| formula | space group | system | theory | remark | isotropic ¹³C hyperfine coupling constant [MHz] | b(¹³C) (where A∥ = a + 2b) [MHz] |
|---|---|---|---|---|---|---|
| 4H-SiC | P6_3mc | Ni replacing Si, 4H polytype, charge -2, spin 1, on the hexagonal site of Si, about C3v symmetry, nucleus: C with 3 Si at 1.82 to 1.83 Å and 1 Ni at 2.02 Å, 2.02 Å from the atom with the most spin, mean of 3 alike | r²SCAN on HSE06 geometries | in a test radical the isotropic part was over 25% off the all-electron value | 15.0 | 5.59 |